Simulation summary

Calculations on Cr in an interstitial position in TiN in Fm$\bar{3}$m with DFT (r2SCAN) yield a Cr Bader charge of 0.74 e, a local magnetic moment on Cr of 0 μ_B, a V$_{rel}$ of 17.9 Å3, a minimum Cr-N distance of 1.85 Å and a minimum Cr-Ti distance of 1.93 Å.

Calculations on a Cr-on-Al substitution in Ti$_{2}$AlN in P6$_{3}$/mmc with DFT (r2SCAN) yield a Cr Bader charge of -0.68 e, a local magnetic moment on Cr of 3.26 μ_B, a V$_{rel}$ of 1.1 Å3, a minimum Cr-Ti distance of 2.83 Å and a minimum Cr-Al distance of 2.93 Å.

With DFT (r2SCAN), we obtain for diffusion of interstitial Cr in MoC in P$\bar{6}$m2 a Bader charge of Cr in the lowest-energy configuration of 0.40 e, a m_Cr, lowest-energy state of 0 μ_B, a relaxation volume in the lowest-energy state of 13.2 Å3, a closest Cr-C contact in the lowest-energy structure of 2.14 Å and a closest Cr-Mo contact in the lowest-energy structure of 2.25 Å.

With DFT (r2SCAN), we obtain for Cr on Pt's site in PtAl2 in Fm-3m a Cr Bader charge of -1.19 e, a local magnetic moment on Cr of 3.54 μ_B, a V$_{rel}$ of 4.7 Å3 and a minimum Cr-Al distance of 2.62 Å.